DFT results

1. Ba3 Ni1 O4 (Pnnm): HSE06 largest local moment 1.60 μ_B, magnetization 0.15 T